monoclinic CuInBr4 in C2/m | PBE+D3(BJ) | mean distance d_avg of the 6 nearest atoms from the In site: 2.719 Å
monoclinic In3SbSe3Te3 in Cm | DFT-PBEsol | mean distance d_avg of the 6 nearest atoms from the In site: 2.942 Å
monoclinic ScInN2 in C2/m | DFT-PBE | mean distance d_avg of the 6 nearest atoms from the In site: 2.343 Å
monoclinic Na3In2Cl5 in C2/m | DFT-PBE | mean distance d_avg of the 6 nearest atoms from the In site: 3.183 Å
monoclinic In2Sb2S3Te3 in Cm | DFT-PBEsol | mean distance d_avg of the 6 nearest atoms from the In site: 2.915 Å
YSc2InN4 in P2/m | DFT-PBEsol | mean distance d_avg of the 6 nearest atoms from the In site: 2.364 Å
body-centered tetragonal indium metal | DFT-PBE (remark: doubtful) | mean distance d_avg of the 6 nearest atoms from the In site: 3.295 Å
KInP2S7 in C2 | DFT-PBE | mean distance d_avg of the 6 nearest atoms from the In site: 2.668 Å
monoclinic YIn2Al2N5 in Cm | DFT-PBE | mean distance d_avg of the 6 nearest atoms from the In site: 2.572 Å
monoclinic InGaSe2Te in Cm | rev-vdW-DF2 | mean distance d_avg of the 6 nearest atoms from the In site: 2.844 Å
monoclinic InAlN2 in Pm | DFT-PBEsol | mean distance d_avg of the 6 nearest atoms from the In site: 2.271 Å
thortveitite-type indium pyrosilicate | DFT-PBE | mean distance d_avg of the 6 nearest atoms from the In site: 2.202 Å